DFT results

clean Mo(110), reacted TaCl5 (split into Cl3Ta (on Mo) and 2 × Cl (on Mo)), coverage 0.89 per nm² | r2SCAN on r2SCAN+rVV10 geometries (remark: other products may be lower) | work function after adsorption: 4.64 eV
Ru(0001)-p(2×2)-O (θ = 1/4, hcp sites), reacted N2O (split into N2 (on Ru) and O (on Ru)), coverage 0.99 per nm² | r2SCAN on r2SCAN+rVV10 geometries (remark: other products may be lower) | work function after adsorption: 5.44 eV
clean Ir(111), intact adsorbed MeSH, coverage 0.98 per nm² | r2SCAN on r2SCAN+rVV10 geometries | work function after adsorption: 4.53 eV